Simulation summary

Compound & Space group & System & Functional & Remark & Result \\
\hline
Mg-Cu-Sn compound Mg2CuSn & P4/mmm, #123 & - & r2SCAN+SOC & doubtful & density of states within about 0.2 eV of the Fermi level 0.310 states/eV per atom; mean Fermi velocity 10.52 10⁵ m/s \\
PtAu5 & Cmmm & -1.2% biaxial strain in the (100) plane & HSE06 & - & density of states within about 0.2 eV of the Fermi level 0.250 states/eV per atom; energy relative to the unstrained cell 0.882 meV/atom; mean in-plane stress, positive in tension -0.986 GPa \\
L12 Ni3Ge & - & +1.6% uniaxial strain along [111], other dimensions held & r2SCAN+rVV10 & - & density of states within about 0.2 eV of the Fermi level 0.589 states/eV per atom; mean Fermi velocity 1.510 10⁵ m/s; energy relative to the unstrained cell 3.235 meV/atom; uniaxial stress, positive in tension 5.810 GPa \\
Mo2Cu & I4/mmm & - & r2SCAN-L & - & density of states within about 0.2 eV of the Fermi level 1.070 states/eV per atom; mean Fermi velocity 2.670 10⁵ m/s \\
barium calcium iridium germanide (BaCaIr2Ge6) & Amm2, #38 & at 9 GPa & HSE06 & - & density of states within about 0.2 eV of the Fermi level 0.292 states/eV per atom \\
1T-SiTe2 & P-3m1 & - & M06-SX & doubtful & density of states within about 0.2 eV of the Fermi level 0.263 states/eV per atom \\
Sr-Hf-Cu-Al compound SrHfCu4Al2 & P-6m2, #187 & on the lattice of CaHfCu4Al2 & SOGGA11 & - & density of states within about 0.2 eV of the Fermi level 0.513 states/eV per atom \\
Mg3Ir2ZnSi2 & P3m1 & - & r2SCAN+rVV10 & - & density of states within about 0.2 eV of the Fermi level 0.188 states/eV per atom \\
MoNbSe3Te & P3m1, #156 & -3% biaxial strain in the (0001) plane, other dimensions held & MS1 & - & density of states within about 0.2 eV of the Fermi level 0.546 states/eV per atom \\
Ti-Pt-Zn-In compound TiPtZnIn & F-43m, #216 & on the lattice of TiNiZnIn & r2SCAN & - & density of states within about 0.2 eV of the Fermi level 0.472 states/eV per atom; mean Fermi velocity 4.016 10⁵ m/s; Drude plasma energy (mean over directions) 4.330 eV; resistivity times mean free path, ρλ (mean over directions) 13.01 10⁻¹⁶ Ω m² \\
Lu-Ru-Pt compound Lu2Ru3Pt & R-3m, #166 & - & PBEsol & - & density of states within about 0.2 eV of the Fermi level 0.739 states/eV per atom; shear modulus (Hill average) 74.77 GPa; Young's modulus (Hill average) 199.2 GPa; elastic constant C11 301.6 GPa; elastic constant C12 182.5 GPa; elastic constant C13 122.9 GPa \\
Pd-In-Ga-Al compound Pd4InGaAl4 & C2/m, #12 & -3% uniaxial strain along [001], other dimensions held & HISS & - & density of states within about 0.2 eV of the Fermi level 0.198 states/eV per atom; energy relative to the unstrained cell 10.61 meV/atom; uniaxial stress, positive in tension -7.118 GPa \\
Pt2Mo-type VNi2 & Immm & -1.6% biaxial strain in the (010) plane & HSE12s & - & density of states within about 0.2 eV of the Fermi level 0.572 states/eV per atom; mean Fermi velocity 5.333 10⁵ m/s; energy relative to the unstrained cell 4.101 meV/atom; mean in-plane stress, positive in tension -4.145 GPa \\
Sc-Zr-Zn compound ScZrZn & P4/nmm, #129 & - & r2SCAN+D3(BJ)-ATM & - & density of states within about 0.2 eV of the Fermi level 0.889 states/eV per atom \\
vanadium selenide (V3Se2) & I4/mmm, #139 & - & optB88-vdW & - & density of states within about 0.2 eV of the Fermi level 0.691 states/eV per atom \\
Pt-Ag-Cu compound PtAg2Cu3 & P-6m2, #187 & - & LDA (VWN) & - & density of states within about 0.2 eV of the Fermi level 0.331 states/eV per atom \\
Lu-Au compound LuAu4 & I4/mmm, #139 & on the lattice of LaAu4 & vdW-DF-cx & - & density of states within about 0.2 eV of the Fermi level 0.408 states/eV per atom \\
Fe2CrCSn & P4/mmm & +3% uniaxial strain along [001], other dimensions held & LDA & - & density of states within about 0.2 eV of the Fermi level 0.865 states/eV per atom; spin polarisation near the Fermi level -44.09 %; largest spin moment on one atom 1.961 μB \\
Sn3Se2Te4 & P-3m1, #164 & - & HSE03 & - & density of states within about 0.2 eV of the Fermi level 0.501 states/eV per atom \\
CsCl-type cobalt monosilicide & Pm-3m, #221 & +2.25% shear strain between [001] and [110] & LDA & - & density of states within about 0.2 eV of the Fermi level 1.026 states/eV per atom; mean Fermi velocity 2.541 10⁵ m/s; spin polarisation near the Fermi level -23.10 %; largest spin moment on one atom 0.162 μB; energy relative to the unstrained cell 1.299 meV/atom; shear stress 1.877 GPa \\
cobalt palladium phosphide (CoPdP) & P4/nmm, #129 & - & optB86b-vdW & - & density of states within about 0.2 eV of the Fermi level 0.263 states/eV per atom \\
Sn2SSeTe2 & P3m1 & -2% biaxial strain in the (0001) plane & HSE06+D3(BJ) & - & density of states within about 0.2 eV of the Fermi level 0.144 states/eV per atom; energy relative to the unstrained cell 8.015 meV/atom; mean in-plane stress, positive in tension -2.472 GPa \\
Mo-V compound MoV & Pm-3m, #221 & - & LDA & - & density of states within about 0.2 eV of the Fermi level 0.619 states/eV per atom; mean Fermi velocity 7.323 10⁵ m/s \\
Pd-Pt-Ag compound Pd4PtAg4 & I4/mmm, #139 & - & HSE06 & - & density of states within about 0.2 eV of the Fermi level 0.352 states/eV per atom \\